DFT results

bare Cu(111) surface, reaction toluidine → C7H8N* + H* (by C-H scission; toluidine = p-toluidine), 0.88 nm² cell by optB88-vdW//r²SCAN+rVV10 (remark: r2SCAN+rVV10 missed its lab check on barriers) => activation barrier relative to the adsorbed state 1.58 eV, apparent activation energy relative to the separated reactants 0.48 eV
pristine monoclinic HfO2(-111), F atom (in F5Mo; bonded to Mo, and to Hf of the surface; one of 2 alike) of the adsorbed product of the step MoF6 → MoF5* + F*, coverage 0.76 per nm² by r²SCAN ΔSCF on r²SCAN+rVV10 geometries (remark: its lab check passed, but had no case like this; the product may have lower forms) => F 1s XPS binding energy referred to the vacuum level of the surface before adsorption and calibrated to a single measured peak 690.22 eV